With r2SCAN+D3(BJ), we obtain for the (110) surface of rock-salt LaSe (space group Fm-3m) (8.5 Å film) a surface formation energy of 1.15 J/m^2.
Calculations on the (001) surface of AuCuFe2Bi2 (space group P-4m2) (7.6 Å film) with SevenNet-l3i5 (machine-learned potential) yield a surface formation energy of 0.51 J/m^2.
With PET-OMAD-S+D3(BJ) (machine-learned potential), we obtain for the (010) Sb<sub>4</sub>Se<sub>3</sub>Te<sub>3</sub> surface (space group C2/m) (4.1 Å film) a surface formation energy of 0.51 J/m^2.
Calculations on the (001) FeCo surface (space group Imma) (8.1 Å film) with MACE-MPA-0 (machine-learned potential) yield a surface formation energy of 2.30 J/m^2.
With DFT (PBEsol), we obtain for the (11-20) Al<sub>3</sub>ZnC<sub>3</sub> surface (space group R3m) (8.4 Å film) a surface formation energy of 1.89 J/m^2.
With r2SCAN meta-GGA, we obtain for the (10-10) Al<sub>2</sub>Ru<sub>6</sub>Nb<sub>3</sub>Ti surface (space group P-3m1) (3.8 Å film) (remark: doubtful: it includes the strain energy of another functional's geometry) a surface formation energy of 2.87 J/m^2.
Calculations on the (100) Al<sub>4</sub>Ba surface (space group I4/mmm) (9.0 Å film) with DFT (PBE) (remark: doubtful: it includes the strain energy of another functional's geometry) yield a surface formation energy of 0.78 J/m^2.
With PBE+D3(BJ), we obtain for the (110) zinc-blende magnesium selenide surface (10.5 Å film) (remark: doubtful: it includes the strain energy of another functional's geometry) a surface formation energy of 0.69 J/m^2.
Calculations on the (11-20) Ga<sub>3</sub>PAsSb surface (space group P3m1) (8.2 Å film) with DFT-LDA (remark: doubtful: it includes the strain energy of another functional's geometry) yield a surface formation energy of 0.70 J/m^2.
Calculations on the (010) WTi surface (space group Cmmm) (11.3 Å film) with r2SCAN+rVV10 (remark: doubtful: it includes the strain energy of another functional's geometry) yield a surface formation energy of 2.89 J/m^2.
Calculations on the (100) Cu<sub>6</sub>Ni surface (space group C2/m) (4.1 Å film) with MACE-MPA-0 (machine-learned potential) yield a surface formation energy of 1.46 J/m^2.
With MACE-MPA-0 (machine-learned potential), we obtain for the (111) fluorite-type CuAl<sub>2</sub> surface (space group Fm-3m) (16.5 Å film) a surface formation energy of 1.14 J/m^2.
With DFT (PBEsol), we obtain for the (010) surface of Be2CdZnTe3Se (space group Cm) (8.2 Å film) a surface formation energy of 0.37 J/m^2.
Calculations on the (11-20) α-molybdenum diboride surface (13.6 Å film) with r2SCAN+rVV10 (remark: doubtful: it includes the strain energy of another functional's geometry) yield a surface formation energy of 2.54 J/m^2.
Calculations on the (110) surface of silicon dioxide (SiO<sub>2</sub>) (space group C222<sub>1</sub>) (4.3 Å film) with DFT-LDA yield a surface formation energy of 0.68 J/m^2. When SiO2 (amorphous) is measured, the mean surface energy is 0.26 J/m² (296 K, total surface energy (enthalpy), heat of solution).
Calculations on the (001) surface of Mo2CoS4 (space group C2/m) (16.1 Å film) with MACE-MPA-0 (machine-learned potential) yield a surface formation energy of 1.70 J/m^2.
Calculations on the (010) GeSi<sub>2</sub>N<sub>4</sub> surface (space group P2<sub>1</sub>/m) (5.9 Å film) with PBE+D3 (remark: doubtful: it includes the strain energy of another functional's geometry) yield a surface formation energy of 2.53 J/m^2.
Calculations on the (11-20) GaBSb<sub>2</sub> surface (space group R3m) (8.0 Å film) with DFT (PBE) (remark: doubtful: it includes the strain energy of another functional's geometry) yield a surface formation energy of 0.36 J/m^2.
With DFT (PBEsol), we obtain for the (110) surface of NiRu (space group P4/mmm) (5.4 Å film) a surface formation energy of 2.96 J/m^2.
Calculations on the (11-20) surface of InAlCTe (space group R3m) (5.8 Å film) with DFT (PBE) (remark: doubtful: it includes the strain energy of another functional's geometry) yield a surface formation energy of 0.73 J/m^2.
Calculations on the (010) AlGa<sub>2</sub>AsSb<sub>2</sub> surface (space group Imm2) (4.2 Å film) with WC (remark: doubtful: it includes the strain energy of another functional's geometry) yield a surface formation energy of 0.53 J/m^2.
Calculations on the (100) ThSbTe surface (space group P4/nmm) (8.8 Å film) with PET-OMat-S (machine-learned potential) yield a surface formation energy of 0.67 J/m^2.
Calculations on the (010) TaTi surface (space group Cmmm) (11.5 Å film) with DFT (PBEsol) yield a surface formation energy of 2.30 J/m^2.
Calculations on the (010) SnHfO<sub>4</sub> surface (space group Cmmm) (10.2 Å film) with DFT-LDA (remark: doubtful: it includes the strain energy of another functional's geometry) yield a surface formation energy of 1.56 J/m^2.
Calculations on the (100) NiPtSi<sub>2</sub> surface (space group Pmn2<sub>1</sub>) (3.5 Å film) with PET-OMat-S (machine-learned potential) yield a surface formation energy of 1.44 J/m^2.
With optB88-vdW, we obtain for the (100) Al<sub>2</sub>InP<sub>3</sub> surface (space group I-4m2) (7.9 Å film) (remark: doubtful: it includes the strain energy of another functional's geometry) a surface formation energy of 0.98 J/m^2.
Calculations on the (100) surface of TiNbB2 (space group Pmn21) (9.3 Å film) with PET-MAD-S 1.6 (machine-learned potential) yield a surface formation energy of 3.42 J/m^2.
Calculations on the (001) surface of Ru2GeSi (space group P21) (14.5 Å film) with AM05 (remark: doubtful: it includes the strain energy of another functional's geometry) yield a surface formation energy of 2.45 J/m^2.
With MACE-MPA-0 (machine-learned potential), we obtain for the (010) WNb surface (space group Cmme) (9.2 Å film) a surface formation energy of 2.67 J/m^2.
Calculations on the (11-20) VTaN<sub>2</sub> surface (space group P-6m2) (4.3 Å film) with r2SCAN meta-GGA (remark: doubtful: it includes the strain energy of another functional's geometry) yield a surface formation energy of 3.15 J/m^2.
Calculations on the (0001) SnCu<sub>3</sub> surface (space group P6<sub>3</sub>/mmc) (6.3 Å film) with PET-MAD-S 1.6 (machine-learned potential) yield a surface formation energy of 1.07 J/m^2.
With DFT (PBE), we obtain for the (0001) hcp nickel surface (15.9 Å film) (remark: doubtful: it includes the strain energy of another functional's geometry) a surface formation energy of 1.79 J/m^2. When Ni (Fm-3m) is measured, the mean surface energy is 1.9 J/m².